Calculated properties

Ti4Rh7Ge6 (Im-3m) by DFT-r2SCAN => plasma energy ħω_p 1.92 eV, square root of the mean-square Fermi velocity 2.55 ×10⁵ m/s, ρ·λ 35.6 ×10⁻¹⁶ Ω m²
Rb3CeAc2S6 (C2/m, monoclinic) by r2SCAN+rVV10 => formation energy relative to the convex hull 4 meV/atom, cohesive energy per atom 4.91 eV atom⁻¹, mass density 4.58 g/cm3, E_form (SOC) -2.160 eV atom⁻¹